First-principles data

low-cristobalite SiO2(101) carrying 4.9 single (non-geminal) silanols per nm², reaction O-H* + Ru(tmm)(CO)3 → O-Ru(CO)3(tmm·H)* (Ru(tmm)(CO)3 = tricarbonyl(trimethylenemethane)ruthenium), supercell area of 1.63 nm² by ωB97M-V//r²SCAN+rVV10 (remark: not checked against measurements) => reaction energy from the separated reactants to the adsorbed products -0.75 eV
OH-covered m-HfO2(-111) (terminal hydroxyls: 2.3 nm⁻², bridging hydroxyls: 2.3 nm⁻²), reaction Ru(tmm)(CO)3 → RuC7H6O3* (in which the surface's O-H bond parts; Ru(tmm)(CO)3 = tricarbonyl(trimethylenemethane)ruthenium), supercell area of 1.31 nm² by optB88-vdW//r²SCAN+rVV10 (remark: r2SCAN+rVV10 missed its lab check on barriers) => activation barrier from the adsorbed state 0.68 eV, transition-state energy referenced to the reactants at infinite separation -0.22 eV
clean TiN(100) surface, tricarbonyl(trimethylenemethane)ruthenium adsorbed on a full inhibitor layer of benzoic acid (bound by PhCOOH → C7H5O2* + ½ H2; 5.6 per nm²), supercell area of 1.78 nm² by transition-state theory on optB88-vdW//r²SCAN+rVV10 (remark: not checked against measurements; with estimated vibrations) => log10 of the molecular desorption rate constant in s⁻¹ at 150 °C 12.6
(2×2)-O/Ru(0001) with 1/4 ML of O at hcp sites, reaction O-[C3H9Si]* + Hf(NMe2)4 → O-Hf(NMe2)3* + [C3H9Si]NMe2 (Hf(NMe2)4 = tetrakis(dimethylamido)hafnium) at a full inhibitor layer of (dimethylamino)trimethylsilane (bound by SiMe3(NMe2) → SiC3H9* + C2H6N*; 1.1 per nm²), 1.76 nm² supercell, gas pressure 10 Pa by transition-state theory on optB88-vdW//r²SCAN+rVV10 (remark: not checked against measurements; a higher saddle may lie on the way; an unconfirmed saddle; with estimated vibrations) => Arrhenius activation energy at 250 °C, relative to the adsorbed state 0.93 eV, log10 of the rate constant from the adsorbed state in s⁻¹ at 250 °C 0.7, log10 of the reverse rate constant in s⁻¹ at 250 °C -5.1, lg of the reactive collision probability at the surface at 250 °C -8.1
pristine Cu(111), reaction HfCp(NMe2)3 → Hf(C5H5)(NMe2)2* + NMe2* (HfCp(NMe2)3 = (cyclopentadienyl)tris(dimethylamido)hafnium) at a full inhibitor layer of thiophene (bound by thiophene → C4H3S* + ½ H2; 4.7 per nm²), supercell area of 1.48 nm² by optB88-vdW//r²SCAN+rVV10 (remark: not checked against measurements; from a constrained structure, not a true saddle; the inhibitors move aside, over an unknown barrier) => transition-state energy referenced to the reactants at infinite separation 2.77 eV, activation barrier from the adsorbed state 3.59 eV, inhibitor-induced shift in transition-state energy (inhibited minus uninhibited surface, each at its best site) 3.16 eV
bare W(110), HfCl4 adsorbed on a full inhibitor layer of octylphosphonic acid (bound by OctPO3H2 → PC8H18O3* + ½ H2; 5.4 per nm²), less one molecule per cell,, 1.48 nm² cell by r²SCAN+rVV10 (remark: the reference layer relaxed to a lower form) => d(Hf_mol···H_inh), shortest 2.82 Å, h(Hf) of the precursor above the uppermost heavy atom of the unperturbed layer 2.7 Å, net QTAIM (Bader) charge of the adsorbed species -0.11 e